Computed values

DFT-r2SCAN predicts that a native zirconium interstitial in monoclinic zirconia (in the q = +2 charge state) has a Bader charge of Zr (one atom 4.3 Å from the defect's centre) of 2.67 e.